When Pb2ZrTiO6 (PZT 50/50) in R3m, no. 160 is calculated with DFT (LDA) (remark: doubtful: it includes the strain energy of another functional's geometry), the total energy with respect to the I4mm structure is -0.94 meV atom⁻¹.